First-principles data

rev-vdW-DF2//r²SCAN+rVV10 gives the reaction O-H* + HfCl4 → O-HfCl3* + HCl at a full inhibitor layer of butanethiol (bound by BuSH + OH* → C4H9S* + H2O; 3.8 per nm²) on hydroxyl-covered (-111) face of monoclinic-phase HfO2 with 2.3 singly coordinated and 2.3 bridging OH species per nm² (supercell area of 1.31 nm²) (remark: not checked against measurements; from a constrained structure, not a true saddle; the true top may be higher) a transition-state energy relative to the separated reactants of 0.72 eV, an activation energy from the adsorbed state of 1.54 eV and an ETS(inhibited) − ETS(uninhibited), each at its best site of 2.69 eV. transition-state theory on optB88-vdW//r²SCAN+rVV10 predicts that the reaction O-[C3H9Si]* + Hf(NMe2)4 → O-Hf(NMe2)3* + [C3H9Si]NMe2 (Hf(NMe2)4 = tetrakis(dimethylamido)hafnium) at a full inhibitor layer of (dimethylamino)trimethylsilane (bound by SiMe3(NMe2) + H* → SiC3H9* + C2H7N; 3.4 per nm²) on (2×1)-reconstructed Si(100) with each dimer capped by one OH and one H (OH groups all on the same side of the row) (A = 1.18 nm², P = 10 Pa) (remark: not checked against measurements; from a constrained structure, not a true saddle; the final products' energy is unknown; with estimated vibrations) has a lg(r_net / s⁻¹) per site, competing pathways excluded, T = 150 °C of -50.4, a lg(r_net / s⁻¹) per site, competing pathways excluded, T = 250 °C of -41.8 and a lg(r_net / s⁻¹) per site, competing pathways excluded, T = 350 °C of -35.9. transition-state theory on optB88-vdW//r²SCAN+rVV10 predicts that the reaction Mo(cht)(CO)2* + H2 → Mo(cht)(CO)2(H2) (which leaves the surface) on Cu2O(100) with 5.6 bridging OH per nm² (a model of copper's native oxide), carrying the product of Mo(cht)(CO)3 → Mo(cht)(CO)2* + CO (A = 1.43 nm², P = 10 Pa) (remark: not checked against measurements; the reference surface relaxed to a lower form) has a lg(r_net / s⁻¹) per site, competing pathways excluded, T = 150 °C of -5.6, a lg(r_net / s⁻¹) per site, competing pathways excluded, T = 250 °C of -3.7, a lg(r_net / s⁻¹) per site, competing pathways excluded, T = 350 °C of -2.5 and a lg(r_net / s⁻¹) per site, competing pathways excluded, T = 450 °C of -1.6. HSE06-D3(BJ)//r²SCAN+rVV10 gives H2 adsorbed on methylated amorphous SiO2 (a model of SiOCH), with 2.8 Si-CH3 and 1.4 OH per nm², carrying the product of O-H* + Mo(MeCp)(CO)2(NO) → O-Mo(CO)2(NO)* + MeCpH (1.45 nm² cell) (remark: not checked against measurements; one patch of a glass that a learned potential made; the slab may have a lower form) a molecular ΔE_ads (negative for binding) of -0.04 eV. transition-state theory on rev-vdW-DF2//r²SCAN+rVV10 gives trimethylgallium adsorbed on a full inhibitor layer of aniline (bound by aniline → C6H6N* + ½ H2; 4.5 per nm²), less one molecule per cell, on bare TiN(100) (1.78 nm² cell) (remark: not checked against measurements; with estimated vibrations) an Arrhenius Ea for molecular desorption at 250 °C of 0.56 eV, a base-10 logarithm of the rate constant for desorption of the intact molecule in s⁻¹ at 150 °C of 9.4, a base-10 logarithm of the rate constant for desorption of the intact molecule in s⁻¹ at 250 °C of 10.7 and a base-10 logarithm of the rate constant for desorption of the intact molecule in s⁻¹ at 350 °C of 11.6. r²SCAN+rVV10 gives the reaction MoO2Br2 → MoO2Br* + Br* at a full inhibitor layer of aniline (bound by aniline → C6H6N* + ½ H2; 2.7 per nm²), less one molecule per cell, on clean W(110) (supercell area of 1.48 nm²) a Bader partial charge on the reacting Mo atom in the transition-state structure of 1.15 e and a Bader partial charge on the reacting Br atom in the transition-state structure of -0.58 e. transition-state theory on rev-vdW-DF2//r²SCAN+rVV10 predicts that the reaction Si(OH)(OtBu)3 → Si(OtBu)3* + OH* (Si(OH)(OtBu)3 = tris(tert-butoxy)(hydroxy)silane) at a full inhibitor layer of (dimethylamino)trimethylsilane (bound by SiMe3(NMe2) → SiC5H14N* + ½ H2; 2.0 per nm²), less one molecule per cell, on clean Mo(110) (A = 1.54 nm², P = 10 Pa) (remark: not checked against measurements; from a constrained structure, not a true saddle; the product can fall back, so it assumes a further step that takes 1 s; with estimated vibrations) has a lg(r_net / s⁻¹) per site, competing pathways excluded, T = 150 °C of -3.7, a lg(r_net / s⁻¹) per site, competing pathways excluded, T = 250 °C of -6.1 and a lg(r_net / s⁻¹) per site, competing pathways excluded, T = 350 °C of -7.8. r²SCAN+rVV10 gives bis(cyclopentadienyl)dimethylhafnium adsorbed on bare Co(0001) (0.84 nm² cell) a change in the cell's dipole moment on adsorption (positive if its positive end points outward) of 1.06 e Å, a ΔWF upon adsorption of -2.28 eV, a zero-point energy correction to the adsorption energy of -0.02 eV and a harmonic ΔS of adsorption at 250 °C and 1 bar of -205 J/(mol K). r²SCAN+rVV10 predicts that the reaction Ru(EtCp)2 → Ru(EtCp)* + EtCp* (Ru(EtCp)2 = bis(ethylcyclopentadienyl)ruthenium) at a full inhibitor layer of 1,2,4-triazole (bound by triazole → C2H2N3* + ½ H2; 5.4 per nm²), less one molecule per cell, on bare Cu(111) (1.48 nm² cell) (remark: not checked against measurements; a product has no bond to the surface, and might desorb; the inhibitors move aside, over an unknown barrier) has an energy of the adsorbed products relative to the separated reactants of 0.99 eV. transition-state theory on optB88-vdW//r²SCAN+rVV10 predicts that RuO4 adsorbed on a full inhibitor layer of butanoic acid (bound by nPrCOOH → C4H7O2* + ½ H2; 6.3 per nm²), less one molecule per cell, on clean Ru(0001) (supercell area of 1.57 nm²) (remark: not checked against measurements; it binds more strongly between the inhibitors; the adsorbed precursor is ionized, so this holds only at about one per cell; with estimated vibrations) has an Arrhenius Ea for molecular desorption at 250 °C of 0.86 eV, a base-10 logarithm of the rate constant for desorption of the intact molecule in s⁻¹ at 150 °C of 5.1, a base-10 logarithm of the rate constant for desorption of the intact molecule in s⁻¹ at 250 °C of 7.1 and a base-10 logarithm of the rate constant for desorption of the intact molecule in s⁻¹ at 350 °C of 8.4. transition-state theory on rev-vdW-DF2//r²SCAN+rVV10 gives tricarbonyl(trimethylenemethane)ruthenium adsorbed on a full inhibitor layer of butanethiol (bound by BuSH + OH* → C4H9S* + H2O; 5.7 per nm²) on wurtzite CoO(0001) with 5.7 bridging OH per nm² (a model of native cobalt oxide) (A = 1.40 nm², P = 10 Pa) (remark: not checked against measurements; this method nearly closes the oxide's gap; with estimated vibrations) a log10(θ) at adsorption-desorption equilibrium for the intact molecule, 250 °C, reactions ignored of -11.4. transition-state theory on optB88-vdW//r²SCAN+rVV10 gives the reaction HfCl4 → HfCl3* + Cl* at a full inhibitor layer of aniline (bound by aniline → C6H6N* + H*; 2.7 per nm²) on Al2O3 (amorphous, bare surface) (A = 1.11 nm², P = 10 Pa) (remark: not checked against measurements; one patch of a glass that a learned potential made; with estimated vibrations) a log k (base 10, k in s⁻¹) for the surface reaction from the adsorbed state at 250 °C of -6.7. transition-state theory on optB88-vdW//r²SCAN+rVV10 predicts that the reaction N-H* + Hf(NMe2)4 → N-Hf(NMe2)3* + HNMe2 (Hf(NMe2)4 = tetrakis(dimethylamido)hafnium) at a full inhibitor layer of pinacolborane (bound by HBpin + H* → BC6H12O2* + H2; 1.7 per nm²), less one molecule per cell, on amorphous Si3N4 with 4.3 NH2 and 4.3 NH per nm² (1.16 nm² cell, gas at 10 Pa) (remark: not checked against measurements; its edge-sharing tetrahedra may be unusually reactive; one patch of a glass that a learned potential made; the slab has a lower form; with estimated vibrations) has a base-10 logarithm of the reverse rate coefficient in s⁻¹ at 250 °C of 11.0 and a log10 of the reaction probability at 250 °C of -0.5. transition-state theory on optB88-vdW//r²SCAN+rVV10 gives the reaction O-H* + MoCl5 → O-MoCl4* + HCl at a full inhibitor layer of (dimethylamino)trimethylsilane (bound by SiMe3(NMe2) + H* → SiC3H9* + C2H7N; 2.7 per nm²) on amorphous MoO3 with 4.1 OH/nm² (model of the native oxide on Mo) (A = 1.46 nm², P = 10 Pa) (remark: not checked against measurements; a product has no bond to the surface, and might desorb; a surface atom is drawn up, over an unknown barrier; an electron may have moved between the precursor and the surface; from a constrained structure, not a true saddle; its electronic state is in doubt; may be too low, as electrons probably enter the slab's coarsely sampled conduction band; one patch of a glass that a learned potential made; the true top may be higher; with estimated vibrations) a lg(r_net / s⁻¹) per site, competing pathways excluded, T = 250 °C of 3.0, a lg(r_net / s⁻¹) per site, competing pathways excluded, T = 400 °C of 2.3 and a lg(r_net / s⁻¹) per site, competing pathways excluded, T = 550 °C of 1.8. rev-vdW-DF2//r²SCAN+rVV10 gives the reaction Mo(PhEt)2 → C16H19Mo* + H* (by C-H scission; Mo(PhEt)2 = bis(ethylbenzene)molybdenum) on clean TiSi2(001) with the C54 structure (supercell area of 1.57 nm²) (remark: r2SCAN+rVV10 missed its lab check on barriers; a higher saddle may lie on the way; a structure isn't fully relaxed; crowded by its periodic images; the slab has a lower form) a transition-state energy relative to the separated reactants of -2.26 eV.